First-principles data

Within HSE06 on r²SCAN geometries, an O atom (neighbours Ga at 1.87 Å (which has 4 O), Zn at 2.01 Å (4 O), Zn at 2.03 Å (5 O), Zn at 2.36 Å (4 O); 2.66 Å from the defect) at interstitial H (charge 0; as H on metal; nearest metals Zn at 1.6 Å, Zn at 1.7 Å, Ga at 2.6 Å, Zn at 2.7 Å and Zn at 2.9 Å) in a-GaZnO (Ga:Zn = 1:2) (remark: a learned potential made the glass; the structure isn't a minimum in HSE06; this form is never the stable one in HSE06) is found to have a local s spin magnetization inside the PAW sphere of 0.003 electrons and an atomic p spin population (PAW sphere) of 0.081 electrons.

An In atom (neighbours O at 2.09, 2.09, 2.11, 2.18 and 2.24 Å; nearest metal In at 3.10 Å; 7.96 Å from the defect) at an O vacancy holding one H (charge 0; as H on metal; the missing O was bonded to 2 In, 1 Ga and 1 Zn; nearest metals Ga at 1.8 Å, Zn at 1.8 Å, In at 2.3 Å, In at 3.5 Å and In at 3.6 Å) in InGaZnO₄ (amorphous, quench rate = 270 K/ps) was studied in r²SCAN (remark: a learned potential made the glass; this form is never the stable one in HSE06), where its local s spin magnetization inside the PAW sphere equals 0.001 electrons, its atomic p spin population (PAW sphere) equals 0.002 electrons and its d-orbital spin population in the atom's PAW sphere equals 0.001 electrons.

Within LAK on r²SCAN geometries, a Ga atom (neighbours O at 1.83, 1.83, 1.91, 2.06 and 2.12 Å; nearest metal Ga at 3.11 Å; 5.07 Å from the defect) at an O vacancy holding one H (charge 0; as H on metal; the missing O was bonded to 3 Ga; nearest metals Ga at 1.6 Å, Ga at 2.0 Å, Ga at 2.1 Å, Ga at 3.3 Å and Ga at 3.4 Å) in amorphous Ga2O3 (remark: a learned potential made the glass; this form is never the stable one in HSE06) is found to have a local s spin magnetization inside the PAW sphere of 0.004 electrons, an atomic p spin population (PAW sphere) of 0.003 electrons and a d-orbital spin population in the atom's PAW sphere of 0.001 electrons.

An O atom (neighbours Zn at 1.92 Å (which has 4 O), In at 2.20 Å (6 O), In at 2.24 Å (6 O), In at 2.24 Å (6 O); 2.43 Å from the defect) at interstitial H (charge 0; as H on metal; nearest metals Zn at 1.8 Å, Zn at 1.8 Å, In at 3.6 Å, In at 3.6 Å and Zn at 3.6 Å) in a-InZnO (In:Zn = 1:1) was studied in r²SCAN (remark: a learned potential made the glass; this form is never the stable one in HSE06), where its local s spin magnetization inside the PAW sphere equals 0.005 electrons and its atomic p spin population (PAW sphere) equals 0.093 electrons.

Within LAK on r²SCAN geometries, an In atom (neighbours O at 2.06, 2.10, 2.12, 2.17 and 2.30 Å; nearest metal In at 3.23 Å; 4.41 Å from the defect) at an O vacancy (charge +1; the missing O was bonded to 3 In and 1 Ga; nearest metals In at 1.9 Å, Ga at 2.0 Å, In at 2.7 Å, In at 2.7 Å and In at 3.6 Å) in amorphous mixed oxide of indium, gallium and zinc in the atomic proportions 3:1:1 (remark: a learned potential made the glass; this form is never the stable one in HSE06) is found to have a local s spin magnetization inside the PAW sphere of 0.004 electrons, an atomic p spin population (PAW sphere) of 0.003 electrons and a d-orbital spin population in the atom's PAW sphere of 0.001 electrons.

An O atom (neighbours Zn at 2.09 Å (which has 4 O), In at 2.14 Å (3 O), In at 2.18 Å (6 O), In at 2.26 Å (6 O); 3.02 Å from the defect) at an O vacancy (charge +1; the missing O was bonded to 3 In; nearest metals In at 2.0 Å, In at 2.1 Å, In at 2.9 Å, In at 3.2 Å and In at 3.7 Å) in a-InZnO (In:Zn = 2:1) was studied in HSE06 on r²SCAN geometries (remark: a learned potential made the glass; it may ionize in a larger cell; this form is never the stable one in HSE06), where its local s spin magnetization inside the PAW sphere equals 0.007 electrons and its atomic p spin population (PAW sphere) equals 0.036 electrons.

Within HSE06 on r²SCAN geometries, a Zn atom (neighbours O at 1.84, 1.92 and 1.95 Å; nearest metal In at 2.89 Å; 2.16 Å from the defect) at an O vacancy (charge +1; the missing O was bonded to 1 In, 1 Ga and 2 Zn; nearest metals Ga at 1.7 Å, Zn at 2.2 Å, In at 2.4 Å, Zn at 2.9 Å and Ga at 3.2 Å) in amorphous In-Ga-Zn oxide (In:Ga:Zn = 1:1:2) (remark: a learned potential made the glass; this form is never the stable one in HSE06) is found to have a local s spin magnetization inside the PAW sphere of 0.008 electrons, an atomic p spin population (PAW sphere) of 0.019 electrons and a d-orbital spin population in the atom's PAW sphere of 0.011 electrons.

Within LAK on r²SCAN geometries, an O atom (neighbours Ga at 1.90 Å (which has 4 O), Zn at 1.96 Å (4 O), Zn at 2.00 Å (4 O); 2.09 Å from the defect) at an O vacancy (charge +1; the missing O was bonded to 1 In and 2 Ga; nearest metals Ga at 1.7 Å, In at 1.8 Å, Ga at 2.8 Å, Zn at 3.3 Å and Ga at 3.4 Å) in amorphous mixed oxide of indium, gallium and zinc in the atomic proportions 1:2:1 (remark: a learned potential made the glass; this form is never the stable one in HSE06) is found to have a local s spin magnetization inside the PAW sphere of 0.007 electrons and an atomic p spin population (PAW sphere) of 0.051 electrons.

An H atom (neighbours Ga at 1.62 Å (which has 3 O), Ga at 1.75 Å (4 O); nearest O at 2.53 and 2.58 Å) at an O vacancy holding one H (charge 0; as H on metal; the missing O was bonded to 2 Ga and 1 Zn; nearest metals Ga at 1.6 Å, Ga at 1.8 Å, Zn at 2.1 Å, Ga at 3.2 Å and Ga at 3.3 Å) in a-GaZnO (Ga:Zn = 2:1) was studied in HSE06 on r²SCAN geometries (remark: a learned potential made the glass; this form is never the stable one in HSE06), where its local s spin magnetization inside the PAW sphere equals 0.000 electrons.

An O atom (neighbours Zn at 1.87 Å (which has 3 O), In at 2.11 Å (6 O), In at 2.17 Å (6 O); 3.08 Å from the defect) at an O vacancy (charge +1; the missing O was bonded to 1 In, 1 Ga and 1 Zn; nearest metals Zn at 1.7 Å, Ga at 1.9 Å, In at 2.7 Å, Zn at 3.3 Å and Zn at 3.3 Å) in amorphous mixed oxide of indium, gallium and zinc in the atomic proportions 5:1:6 was studied in LAK on r²SCAN geometries (remark: a learned potential made the glass; it may ionize in a larger cell; this form is never the stable one in HSE06), where its local s spin magnetization inside the PAW sphere equals 0.005 electrons and its atomic p spin population (PAW sphere) equals 0.052 electrons.

Within HSE06 on r²SCAN geometries, a Zn atom (neighbours O at 1.90 and 1.98 Å; H at 1.61 Å; nearest metal In at 2.82 Å; 1.61 Å from the defect) at an O vacancy holding one H (charge 0; as H on metal; the missing O was bonded to 2 In and 1 Zn; nearest metals Zn at 1.8 Å, In at 2.1 Å, In at 2.4 Å, Zn at 2.9 Å and Ga at 3.6 Å) in amorphous In-Ga-Zn oxide (In:Ga:Zn = 2:1:2) (remark: a learned potential made the glass; this form is never the stable one in HSE06) is found to have a local s spin magnetization inside the PAW sphere of 0.031 electrons, an atomic p spin population (PAW sphere) of 0.058 electrons and a d-orbital spin population in the atom's PAW sphere of 0.009 electrons.

Within LAK on r²SCAN geometries, an In atom (neighbours O at 2.10, 2.11, 2.17, 2.18, 2.23 and 2.64 Å; nearest metal In at 3.24 Å; 3.74 Å from the defect) at an O vacancy holding one H (charge 0; as H on metal; the missing O was bonded to 1 In and 2 Ga; nearest metals Ga at 1.8 Å, Ga at 2.0 Å, In at 2.1 Å, Ga at 3.6 Å and Ga at 3.6 Å) in a-InGaO (In:Ga = 1:5) (remark: a learned potential made the glass; it may ionize in a larger cell; this form is never the stable one in HSE06) is found to have a local s spin magnetization inside the PAW sphere of 0.004 electrons, an atomic p spin population (PAW sphere) of 0.002 electrons and a d-orbital spin population in the atom's PAW sphere of 0.000 electrons.

Within LAK on r²SCAN geometries, an In atom (neighbours O at 2.05, 2.09, 2.13, 2.18 and 2.39 Å; nearest metal Ga at 3.14 Å; 2.39 Å from the defect) at an O vacancy (charge +1; the missing O was bonded to 2 In, 1 Ga and 1 Zn; nearest metals In at 1.9 Å, Zn at 2.2 Å, In at 2.4 Å, Ga at 2.6 Å and Ga at 3.7 Å) in amorphous mixed oxide of indium, gallium and zinc in the atomic proportions 2:3:1 (remark: a learned potential made the glass; it may ionize in a larger cell; this form is never the stable one in HSE06) is found to have a local s spin magnetization inside the PAW sphere of 0.002 electrons, an atomic p spin population (PAW sphere) of -0.001 electrons and a d-orbital spin population in the atom's PAW sphere of 0.000 electrons.

Within r²SCAN, a Zn atom (neighbours O at 1.89, 1.90 and 1.91 Å; nearest metal In at 3.15 Å; 2.27 Å from the defect) at an O vacancy (charge +1; the missing O was bonded to 2 In, 1 Ga and 1 Zn; nearest metals In at 2.1 Å, Zn at 2.3 Å, In at 2.6 Å, In at 3.2 Å and Ga at 3.2 Å) in amorphous In-Ga-Zn oxide (In:Ga:Zn = 5:1:3) (remark: a learned potential made the glass; it may ionize in a larger cell; this form is never the stable one in HSE06) is found to have a local s spin magnetization inside the PAW sphere of 0.005 electrons, an atomic p spin population (PAW sphere) of 0.010 electrons and a d-orbital spin population in the atom's PAW sphere of 0.011 electrons.

Within r²SCAN, a Zn atom (neighbours O at 1.96, 2.00, 2.02 and 2.06 Å; H at 1.80 Å; nearest metal In at 3.01 Å; 1.8 Å from the defect) at interstitial H (charge 0; as H on metal; nearest metals Zn at 1.7 Å, Zn at 1.8 Å, Zn at 2.9 Å, In at 3.1 Å and Zn at 3.2 Å) in a-InZnO (In:Zn = 1:2) (remark: a learned potential made the glass; this form is never the stable one in HSE06) is found to have a local s spin magnetization inside the PAW sphere of -0.008 electrons, an atomic p spin population (PAW sphere) of 0.000 electrons and a d-orbital spin population in the atom's PAW sphere of 0.056 electrons.

Within HSE06 on r²SCAN geometries, an O atom (neighbours Ga at 1.79 Å (which has 3 O), Zn at 1.90 Å (4 O), In at 2.08 Å (6 O); 3.0 Å from the defect) at an O vacancy (charge +1; the missing O was bonded to 1 In, 1 Ga and 2 Zn; nearest metals Ga at 1.8 Å, In at 2.3 Å, Zn at 2.3 Å, Zn at 2.5 Å and Zn at 3.4 Å) in amorphous mixed oxide of indium, gallium and zinc in the atomic proportions 4:1:1 (remark: a learned potential made the glass; it may ionize in a larger cell; this form is never the stable one in HSE06) is found to have a local s spin magnetization inside the PAW sphere of 0.006 electrons and an atomic p spin population (PAW sphere) of 0.041 electrons.